Computed values

Compound & Space group & Functional & mh at 20° to [100] [mₑ] & Hole effective mass along [010] [mₑ] & Hole eff. mass (20° from ab-plane normal) [mₑ] \\
\hline
monoclinic Li3Mg2ReO6 & C2/m, no. 12 & DFT-r2SCAN & 11 & 18 & 25 \\